Calculated properties

* AlCo₄ in I4/m: r2SCAN states at the Fermi level 0.63 per eV per atom